According to r2SCAN+D3(BJ), ordered SnS1.5Se0.5 in Pm, no. 6 has an energy relative to the ordered P-1 structure of 1.968 meV/atom.
At the HSE06 hybrid DFT level, K4AuI2Cl in P2/m, no. 10 shows an energy relative to the ordered P-1 structure of -4.217 meV/atom.
At the r2SCAN meta-GGA level, Hf4Mn2Fe3Co3 in R-3m, no. 166 (remark: doubtful: it includes the strain energy of another functional's geometry) shows an energy relative to the ordered P-1 structure of -7.313 meV/atom.
According to OFR2, PdInF6 in P2/c (remark: doubtful: it includes the strain energy of another functional's geometry) has an energy relative to the ordered P-1 structure of -35.59 meV/atom.